Simulation summary

Calculations on NbZrGe2As2 [P4mm] with PBEsol yield a formation energy from the elements of -0.68 eV per atom. Calculations on Br₄Cl₂PbRbSb [#5] with revTPSS (remark: doubtful: it includes the strain energy of another functional's geometry) yield a formation energy from the elements of -1.14 eV per atom. Calculations on AgBaInPd [#160] with PBEsol yield a lowest optical phonon frequency at Γ (imaginary shown as negative) of 56.95 cm-1, a ρab (phonon-limited, 300 K) of 15.29 μΩ·cm, a c-axis resistivity due to electron-phonon scattering at 300 K of 72.36 μΩ·cm, an electron-phonon coupling parameter of 0.427 and an electron mean free path (EMFP) at 300 K of 7.361 nm. With PBEsol, we obtain for AlAsIn₃P₂Sb [#1] a mean atomic volume of 26.7 A^3/atom. Calculations on CaMoO₆Pb₂ [#12] with MS-PBEl yield a formation energy from the elements of -1.78 eV per atom. Calculations on wurtzite zinc selenide [#186] with PBE0 yield a theoretical energy gap of 2.99 eV. As measured, it has a band gap of 2.8 eV (wurtzite). With r2SCAN+D3(BJ), we obtain for GeOSr₃ [#221] (on the lattice of Ca3GeO) a near-Fermi-level density of states (DOS, window half-width ≈ 0.2 eV) of 0.027 states/eV per atom. Calculations on BaCuIr₂ [#160] (-1.2% biaxial strain in the (0001) plane) with r²SCAN yield a mean atomic volume of 22.3 A^3/atom.